Simulation summary

Q: What does DD-PBE0 on HSE06 geometries give for C on O's site next to Sn on Si's site in α-quartz SiO2 (space group P3221) (charge +1, spin 1/2, about C1 symmetry, nucleus: O with 1 C at 1.36 Å and 1 Si at 1.68 Å, 1.36 Å from the atom with the most spin) (remark: this charge is never the stable one)?
A: The isotropic ¹⁷O HFCC is -11.2 MHz, the oxygen-17 anisotropic hyperfine constant b, defined by A∥ = a + 2b is -18.4 MHz, the ¹⁷O C_Q is -10.1 MHz and the net spin within the atom's Voronoi cell is 0.095 electrons.